1. CoIrNiSi6 in Imm2, no. 44: PET-OMat-S (machine-learned potential) transverse wave speed c_T in a polycrystalline solid 2.604 km s⁻¹, Debye temperature from elastic constants 364.3 K
2. Mo2S2SeTe in P3m1, no. 156, V_Mo[0] (next to 3 S and 3 Te), supercell size: 24 atoms: rev-vdW-DF2 (remark: doubtful: the moment doesn't fit the electron count, so bands are partly filled on this k-mesh) M_tot per cell 0.750 μB, max. atomic spin moment m_s 0.108 μB